First-principles data

Q: What does r²SCAN give for potassium lithium aluminum fluoride (KLi2AlF6) in C2/m, #12?
A: The ΔE_f is -3.46 eV atom⁻¹.

Task: estimate the r2SCAN+rVV10 result for platinum technetium chloride (PtTcCl6) in C2/m, #12.
Answer: mean atomic volume 24.0 Å³ per atom

Task: estimate the r²SCAN result for TbAsS in Pnma (remark: 4f moments left out).
Answer: net magnetization 0.00 μB per atom

As measured, HfTiO4 (Pbcn) has a density of 7.21 g/cm³.
Q: What does r²SCAN give for hafnium titanium oxide (HfTiO4) in P2/c, #13?
A: The density is 6.33 g/cm³, the formation energy with respect to competing phases is 38 meV per atom and the crystal binding energy relative to isolated atoms is 7.26 eV atom⁻¹.

Task: estimate the HSE06 result for strontium cadmium oxide (SrCd4O5) in I4/m, #87.
Answer: theoretical direct gap E_g^dir 2.28 eV, density 7.45 g/cm³ and formation energy with respect to competing phases 4 meV per atom

Task: estimate the r2SCAN+U+rVV10 result for manganese technetium iodide (MnTcI6) in P-31m, #162.
Answer: density 5.22 g/cm³ and formation energy with respect to competing phases 18 meV per atom

Task: estimate the HSE06 result for silver manganese fluoride (AgMnF3) in I4/mcm, #140.
Answer: net magnetization 0.00 μB per atom

Q: What does derived from the RPA on formation and cohesion (on PBEsol's orbitals) give for LaB2N3 in P63/mcm, #193?
A: The random-phase approximation (RPA) formation energy E_f normalized per N atom is -2.56 eV.

Task: estimate the r²SCAN result for FrTlSn2Po6 in P1, #1.
Answer: ΔE_f -0.28 eV atom⁻¹

Q: What does r²SCAN give for Heusler Rh2CuSn in Fm-3m?
A: The density is 11.05 g/cm³, the formation energy with respect to competing phases is -87 meV per atom, the crystal binding energy relative to isolated atoms is 4.85 eV atom⁻¹ and the D(E_F) is 0.39 per eV per atom.

Task: estimate the r²SCAN result for Rh4Be3Si in Im-3m.
Answer: net magnetization 0.00 μB per atom

As measured, Tl2CdSnSe4 (α, tetragonal, I-42m) has a density of 7.144 g/cm³ (from X-ray lattice parameters).
Task: estimate the r2SCAN+rVV10 result for Tl2CdSnSe4 in C2/c.
Answer: density 6.64 g/cm³, formation energy with respect to competing phases 41 meV per atom and crystal binding energy relative to isolated atoms 3.06 eV atom⁻¹

Q: What does r²SCAN give for KAlSiS4 in P422, #89?
A: The net magnetization is 0.00 μB per atom.

Task: estimate the r²SCAN result for Pd2InBi2 intermetallic in P4/mmm, #123.
Answer: modulus of rigidity (G) 18 GPa and elastic modulus (E) 48 GPa

Q: What does r²SCAN give for Lu6MnSn2 in P-62m?
A: The largest atom-resolved magnetic moment is 3.63 μ_B, the magnetization is 0.01 T, the magnitude of the spin polarization at the Fermi level is 79 % and the energetic preference for ferromagnetism over the lowest-lying alternative ordering is 50 meV per magnetic atom.

Task: estimate the PBE+U result for CoFeO3 in R3c.
Answer: net magnetization 0.00 μB per atom